| Crystal | Symmetry | Case | Method | Result |
|---|---|---|---|---|
| Pd1 Y1 Zn1 (001) surface | Pnma | Zn termination above Pd | r2SCAN | outer atoms move out from slab middle (Zn) -0.11 Å |
| wurtzite CdS | P63mc | N on S's site, in the growth that favours it most | r2SCAN+rVV10 with HSE06 band edges | formation energy with Fermi level in mid gap 2.97 eV |